formula & symmetry & system & theory & remark & result \\
\hline
BeCdSSe & P3m1, no. 156 & - & HSE06 & - & calculated largest energy gap near the Fermi level 2.046 eV; calculated occupied-unoccupied gap 2.046 eV \\
Ta$_{2}$WTiC$_{4}$ & Cmmm, no. 65 & neutral Ta on the W site, 32-atom cell, from the pure elements & optPBE-vdW & doubtful: it includes the strain energy of another functional's geometry & defect formation energy -1.48 eV \\
HgGaTeI & P3m1, no. 156 & ultrathin sheet, 3 layers & HSEsol & doubtful & electron affinity (EA) 3.75 eV \\
ordered In$_{1.5}$Al$_{0.5}$NAs & Pm, no. 6 & neutral As on the Al site (4-fold site), 32-atom cell & HSEsol & - & N(E) within ~0.4 eV of E$_{F}$ 0.050 states/eV per atom \\
Nb$_{6}$WIr & Amm2, no. 38 & Ti-on-Nb substitution (site 1 of 4), 1 in 24 & OFR2 & doubtful: it includes the strain energy of another functional's geometry & ΔE$_{sub}$ 0.15 eV \\
Ca$_{5}$MnP$_{4}$ & Cm, no. 8 & neutral Mn on the Ca site (site 3 of 5), 30-atom cell & r²SCAN+rVV10 & not the ground state & net magnetic moment of the simulation cell (spin only) 20 μ_B; maximum local spin moment 4.525 μ_B \\
AuCuNi$_{3}$Sn$_{2}$ & P1, no. 1 & neutral Cu-site vacancy, 35-atom cell, from the pure elements & HSE06 & doubtful: it includes the strain energy of another functional's geometry & defect formation energy 0.87 eV \\
TaNbCAs & P$\bar{6}$m2, no. 187 & - & HSE12s & - & N(E) within ~0.4 eV of E$_{F}$ 0.280 states/eV per atom \\
MgSn$_{4}$Se$_{5}$ & C2/m, no. 12 & - & PBEsol & - & heat of formation -0.58 eV/atom \\
HgZn$_{2}$Te$_{3}$ & I$\bar{4}$m2, no. 119 & - & Stillinger-Weber (force field) & - & compression modulus 48 GPa \\
HfAuIn & F$\bar{4}$3m, no. 216 & - & HSE06 & - & calculated largest energy gap near the Fermi level 0.654 eV; calculated occupied-unoccupied gap 0.654 eV \\
NbMo$_{4}$SSe$_{9}$ & - & neutral Se-site vacancy (site 2 of 5) in a sheet, 30-atom cell & vdW-DF-C09 & doubtful & work function Φ 5.47 eV \\
Rb$_{2}$CdZn$_{2}$S$_{4}$ & C2/m, no. 12 & - & PET-OMat-S+D3(BJ) (machine-learned potential) & without LO-TO splitting & ω$_{max}$(Γ) 309 cm⁻¹ \\
Hf5CuZn4 & P4/mmm & neutral Zn vacancy (site 2 of 2), 40-atom cell & PBEsol & - & N(E) within ~0.4 eV of E$_{F}$ 0.719 states/eV per atom \\
Zr$_{2}$CoNi & P2$_{1}$/m, no. 11 & (0 1 0) facet, 4.0 Å film & HISS & doubtful: it includes the strain energy of another functional's geometry & surface energy σ 2.07 J m⁻² \\
Fe2Ga2S5 & P63/mmc & - & HLE17 & not the ground state & net magnetization 0.89 μ_B/atom \\